DFT results

We ran r2SCAN on AgPdO3 (space group Cmmm) (remark: the magnetic order is undecided) and found that its net magnetic moment is 0.06 μB/atom.

When tetragonal double perovskite Sr2CaWO6 is calculated with r2SCAN+rVV10, the net magnetic moment is 0.00 μB/atom.

We ran PBE on Be2NiN2 (space group P-3m1) and found that its net magnetic moment is 0.00 μB/atom.

When PdPtS2 (space group Pmmm) is calculated with HSE06, the net magnetic moment is 0.00 μB/atom.